DFT results

GGA-PBEsol gives Ru substituting for Si at the Σ11 (113)[1-10] symmetric tilt grain boundary in fluorite CoSi2 (1.07 solute atoms/nm²) (remark: not checked against measurements) an energy of segregation from the same kind of site in bulk CoSi2 to the most stable site (negative if bound) of -1.18 eV.